Calculated properties

Crystal	Symmetry	Functional	Result
YB₆ (yttrium hexaboride)	Pm-3m	r2SCAN meta-GGA	absorption of a small sphere in water (400 to 700 nm) 11 μm²/μm³; absorption of a small sphere in water (700 to 1350 nm) 27 μm²/μm³
Y₃ZnIn₂	P4/mmm	r2SCAN meta-GGA	states at the Fermi level per eV per atom of its element (Y 4d) 0.84; states at the Fermi level per eV per atom of its element (Zn 3d) 0.015; states at the Fermi level per eV per atom of its element (In 5s) 0.035; states at the Fermi level per eV per atom of its element (In 5p) 0.18
Ba₂PtGa	P2₁/m	r2SCAN meta-GGA	resistivity times mean free path along worst axis 38.6 ×10⁻¹⁶ Ω m²
FePd₃Zn₂	P4/mmm	r2SCAN meta-GGA	largest spin moment within a sphere 3.36 μB
Cu₂PSe₃	Imm2	r2SCAN meta-GGA	field gradient Vzz (Cu) -0.93 ×10²¹ V/m²; field gradient's asymmetry (Cu) 0.17; quadrupole coupling size (Cu) 4.93 MHz; highest NQR line (Cu) 2.48 MHz; field gradient Vzz (P) -4.30 ×10²¹ V/m²; field gradient's asymmetry (P) 0.38
Sc2NiAg	P4/mmm	r2SCAN meta-GGA	states at the Fermi level per eV per atom of its element (Sc 3d) 0.77; states at the Fermi level per eV per atom of its element (Ni 3d) 0.49; states at the Fermi level per eV per atom of its element (Ag 4d) 0.065
Li₂Cu₃SbO₈	R-3	r2SCAN meta-GGA	energy above hull 35 meV/atom; cohesive energy 4.08 eV/atom; density 4.95 g/cm³; formation energy with spin-orbit coupling -1.213 eV/atom
α-tricalcium dinitride	-	r2SCAN meta-GGA	mean electron effective mass 0.32 m_e
C₁₄H₁₂N₄O₃	P-1	r2SCAN+rVV10	nearest neighbours (C–H) 1.08 Å; nearest neighbours (C–O) 1.21 Å; nearest neighbours (C–N) 1.30 Å; nearest neighbours (C–C) 1.39 Å
ScNiGe3	Cmmm	r2SCAN meta-GGA	resistivity times mean free path along worst axis 53.0 ×10⁻¹⁶ Ω m²
AlCrF₆	Fm-3m	r2SCAN+U	mean electron effective mass 2.50 m_e
BaRh₃GeB	Cmcm	r2SCAN meta-GGA	electrons per atom (filled shells, Ba 5p) 5.9; band centre from the Fermi level (filled shells, Ba 5p) -12.65 eV; electrons per atom (filled shells, Rh 4d) 8.5; band centre from the Fermi level (filled shells, Rh 4d) -2.25 eV; electrons per atom (filled shells, Ge 4s) 1.5; band centre from the Fermi level (filled shells, Ge 4s) -8.76 eV
Au₃Zn₂Sn₂	C2/m	r2SCAN meta-GGA	volume 20.4 Å³/atom
YTi₂Ga₄	I4/mmm	r2SCAN meta-GGA	interband ε2 (0.5 eV) 56; interband ε2 (0.75 eV) 42; interband ε2 (1 eV) 29; interband ε2 (1.25 eV) 21; interband ε2 (1.5 eV) 18; interband ε2 (2 eV) 21
C₁₀H₆Cl₄GaNSe₂	P-1	r2SCAN+rVV10	nearest neighbours (H–C) 1.08 Å; nearest neighbours (N–C) 1.33 Å; nearest neighbours (C–C) 1.35 Å; nearest neighbours (N–Se) 1.76 Å; nearest neighbours (C–Se) 1.85 Å; nearest neighbours (Ga–Cl) 2.16 Å
La₆Co₁₃Pb	I4/mcm	r2SCAN meta-GGA	states at Fermi level with spin-orbit coupling 0.65 per eV per atom